Within LDA, Ca2Pb4Se3S3 (space group Pmmm) (remark: doubtful) is found to have a hole effective mass m_h* harmonically averaged over directions of 0.255 m0.
Within r²SCAN, Ga4Si2SeS (space group I-4) (remark: doubtful) is found to have a hole effective mass m_h* harmonically averaged over directions of 0.240 m0.